Q: What does a study of an altermagnet's splitting in HSE06 (with r2SCAN+rVV10's k-mesh correction) give for Mn2SeS (Pmmn)?
A: The mean altermagnetic spin-splitting energy calculated with the HSE06 hybrid functional is 0.215 eV.

Q: What does DFT (r2SCAN) give for Ba2LaNbO6 (barium lanthanum niobium oxide) (C2/m)?
A: The incompressibility is 130 GPa.